* Ga7Pd5La (space group Imm2): r²SCAN plasma frequency 3.01 eV, rms Fermi velocity 3.95 ×10⁵ m/s, resistivity times mean free path 24.5 ×10⁻¹⁶ Ω m², lowest plasma frequency 2.18 eV, highest plasma frequency 4.05 eV, resistivity times mean free path along best axis 15.7 ×10⁻¹⁶ Ω m²
* Pd4Ce2LaGe2Si2 (space group Immm): r²SCAN plasma frequency 3.03 eV, rms Fermi velocity 3.22 ×10⁵ m/s, resistivity times mean free path 19.6 ×10⁻¹⁶ Ω m², lowest plasma frequency 1.84 eV, highest plasma frequency 3.71 eV, resistivity times mean free path along best axis 12.5 ×10⁻¹⁶ Ω m²
* NbPd3Ba4O12 (space group R-3m): r²SCAN plasma frequency 0.78 eV, rms Fermi velocity 1.41 ×10⁵ m/s, resistivity times mean free path 124 ×10⁻¹⁶ Ω m², lowest plasma frequency 0.56 eV, highest plasma frequency 0.87 eV, resistivity times mean free path along best axis 106 ×10⁻¹⁶ Ω m²
* Sn3CuPt4Ca2 (space group P-4m2): r²SCAN plasma frequency 3.99 eV, rms Fermi velocity 4.94 ×10⁵ m/s, resistivity times mean free path 16.9 ×10⁻¹⁶ Ω m², lowest plasma frequency 3.44 eV, highest plasma frequency 4.24 eV, resistivity times mean free path along best axis 14.4 ×10⁻¹⁶ Ω m²
* NiMo2WB3 (space group Cmcm): r²SCAN plasma frequency 3.92 eV, rms Fermi velocity 4.26 ×10⁵ m/s, resistivity times mean free path 14.8 ×10⁻¹⁶ Ω m², lowest plasma frequency 3.57 eV, highest plasma frequency 4.10 eV, resistivity times mean free path along best axis 13.5 ×10⁻¹⁶ Ω m²
* Au3Mg2 (space group I4/mmm): r²SCAN plasma frequency 7.25 eV, rms Fermi velocity 11.9 ×10⁵ m/s, resistivity times mean free path 11.5 ×10⁻¹⁶ Ω m², lowest plasma frequency 6.52 eV, highest plasma frequency 7.59 eV, resistivity times mean free path along best axis 10.6 ×10⁻¹⁶ Ω m²
* Zn23Zr6Si (space group Fm-3m): r²SCAN plasma frequency 1.96 eV, rms Fermi velocity 3.08 ×10⁵ m/s, resistivity times mean free path 44.1 ×10⁻¹⁶ Ω m²
* Au2CaSrGe2 (space group P-3m1): r²SCAN plasma frequency 4.25 eV, rms Fermi velocity 7.21 ×10⁵ m/s, resistivity times mean free path 21.3 ×10⁻¹⁶ Ω m², lowest plasma frequency 2.46 eV, highest plasma frequency 4.90 eV, resistivity times mean free path along best axis 16.7 ×10⁻¹⁶ Ω m²